Calculated properties

Calculations on gaseous Co(NMe2) (name: (dimethylamido)cobalt) with binary-encounter-Bethe (BEB) theory on G0W0 levels//ωB97X-D3(BJ) (remark: not checked against measurements; a ground state's spin is unsure; spin-contaminated) yield a total electron-impact ionization cross section at 8 eV of 0.166 Å², a total electron-impact ionization cross section at 10 eV of 0.826 Å², a total electron-impact ionization cross section at 12 eV of 1.59 Å², a total electron-impact ionization cross section at 15 eV of 3.03 Å², a total electron-impact ionization cross section at 20 eV of 5.84 Å² and a total electron-impact ionization cross section at 30 eV of 9.72 Å².
With binary-encounter-Bethe (BEB) theory on G0W0 levels//ωB97X-D3(BJ), we obtain for gaseous Co(allyl)(CO)2 (name: (allyl)dicarbonylcobalt) (remark: not checked against measurements) a total electron-impact ionization cross section at 8 eV of 0.102 Å², a total electron-impact ionization cross section at 10 eV of 0.641 Å², a total electron-impact ionization cross section at 12 eV of 1.37 Å², a total electron-impact ionization cross section at 15 eV of 2.70 Å², a total electron-impact ionization cross section at 20 eV of 6.08 Å² and a total electron-impact ionization cross section at 30 eV of 11.6 Å².
With binary-encounter-Bethe (BEB) theory on G0W0 levels//ωB97X-D3(BJ), we obtain for gaseous Ru(CO)3(CNMe) (name: tricarbonyl(methyl isocyanide)ruthenium) (remark: not checked against measurements) a total electron-impact ionization cross section at 8 eV of 0.192 Å², a total electron-impact ionization cross section at 10 eV of 1.23 Å², a total electron-impact ionization cross section at 12 eV of 2.38 Å², a total electron-impact ionization cross section at 15 eV of 4.13 Å², a total electron-impact ionization cross section at 20 eV of 8.56 Å² and a total electron-impact ionization cross section at 30 eV of 15.3 Å².
Calculations on gaseous La(SiMe3)Cl2 (name: dichloro(trimethylsilyl)lanthanum) with binary-encounter-Bethe (BEB) theory on G0W0 levels//ωB97X-D3(BJ) (remark: not checked against measurements) yield a total electron-impact ionization cross section at 8 eV of 0.0696 Å², a total electron-impact ionization cross section at 10 eV of 0.739 Å², a total electron-impact ionization cross section at 12 eV of 2.01 Å², a total electron-impact ionization cross section at 15 eV of 5.70 Å², a total electron-impact ionization cross section at 20 eV of 12.0 Å² and a total electron-impact ionization cross section at 30 eV of 20.0 Å².
Calculations on gaseous Cu(acac)(PH3) (name: (acetylacetonato)(phosphine)copper) with binary-encounter-Bethe (BEB) theory on G0W0 levels//ωB97X-D3(BJ) (remark: not checked against measurements) yield a total electron-impact ionization cross section at 8 eV of 0.0161 Å², a total electron-impact ionization cross section at 10 eV of 0.650 Å², a total electron-impact ionization cross section at 12 eV of 1.61 Å², a total electron-impact ionization cross section at 15 eV of 3.76 Å², a total electron-impact ionization cross section at 20 eV of 8.87 Å² and a total electron-impact ionization cross section at 30 eV of 16.4 Å².
With binary-encounter-Bethe (BEB) theory on G0W0 levels//ωB97X-D3(BJ), we obtain for gaseous Hf(OH) (name: hydroxohafnium) (remark: not checked against measurements) a total electron-impact ionization cross section at 8 eV of 1.01 Å², a total electron-impact ionization cross section at 10 eV of 2.42 Å², a total electron-impact ionization cross section at 12 eV of 3.52 Å², a total electron-impact ionization cross section at 15 eV of 4.96 Å², a total electron-impact ionization cross section at 20 eV of 6.63 Å² and a total electron-impact ionization cross section at 30 eV of 8.25 Å².
With binary-encounter-Bethe (BEB) theory on G0W0 levels//ωB97X-D3(BJ), we obtain for gaseous BH2(AsH3) (name: (arsine)dihydridoboron) (remark: not checked against measurements) a total electron-impact ionization cross section at 8 eV of 0.306 Å², a total electron-impact ionization cross section at 10 eV of 0.770 Å², a total electron-impact ionization cross section at 12 eV of 1.15 Å², a total electron-impact ionization cross section at 15 eV of 2.29 Å², a total electron-impact ionization cross section at 20 eV of 4.48 Å² and a total electron-impact ionization cross section at 30 eV of 7.18 Å².
With binary-encounter-Bethe (BEB) theory on G0W0 levels//ωB97X-D3(BJ), we obtain for gaseous Ti(OiPr)2 (name: diisopropoxotitanium) (remark: not checked against measurements) a total electron-impact ionization cross section at 8 eV of 0.230 Å², a total electron-impact ionization cross section at 10 eV of 0.614 Å², a total electron-impact ionization cross section at 12 eV of 1.60 Å², a total electron-impact ionization cross section at 15 eV of 4.09 Å², a total electron-impact ionization cross section at 20 eV of 9.68 Å² and a total electron-impact ionization cross section at 30 eV of 17.7 Å².
With binary-encounter-Bethe (BEB) theory on G0W0 levels//ωB97X-D3(BJ), we obtain for gaseous SnEt2Cl (name: chlorodiethyltin) (remark: not checked against measurements) a total electron-impact ionization cross section at 8 eV of 0.000577 Å², a total electron-impact ionization cross section at 10 eV of 0.354 Å², a total electron-impact ionization cross section at 12 eV of 1.23 Å², a total electron-impact ionization cross section at 15 eV of 3.71 Å², a total electron-impact ionization cross section at 20 eV of 8.62 Å² and a total electron-impact ionization cross section at 30 eV of 15.2 Å².
Calculations on gaseous RuEt(CO) (name: carbonyl(ethyl)ruthenium) with binary-encounter-Bethe (BEB) theory on G0W0 levels//ωB97X-D3(BJ) (remark: not checked against measurements) yield a total electron-impact ionization cross section at 8 eV of 0.107 Å², a total electron-impact ionization cross section at 10 eV of 1.14 Å², a total electron-impact ionization cross section at 12 eV of 2.38 Å², a total electron-impact ionization cross section at 15 eV of 4.24 Å², a total electron-impact ionization cross section at 20 eV of 7.80 Å² and a total electron-impact ionization cross section at 30 eV of 12.6 Å².
With binary-encounter-Bethe (BEB) theory on Hartree-Fock orbitals with an ωB97M-V threshold, we obtain for gaseous Ru(MeCp)2 (name: bis(methylcyclopentadienyl)ruthenium) (remark: not checked against measurements) a total electron-impact ionization cross section at 8 eV of 0.321 Å², a total electron-impact ionization cross section at 10 eV of 1.68 Å² and a total electron-impact ionization cross section at 12 eV of 3.70 Å².
Calculations on gaseous Ge(NMe2)3 (name: tris(dimethylamido)germanium) with binary-encounter-Bethe (BEB) theory on G0W0 levels//ωB97X-D3(BJ) (remark: not checked against measurements) yield a total electron-impact ionization cross section at 8 eV of 0.204 Å², a total electron-impact ionization cross section at 10 eV of 1.24 Å², a total electron-impact ionization cross section at 12 eV of 2.57 Å², a total electron-impact ionization cross section at 15 eV of 5.44 Å², a total electron-impact ionization cross section at 20 eV of 12.1 Å² and a total electron-impact ionization cross section at 30 eV of 21.6 Å².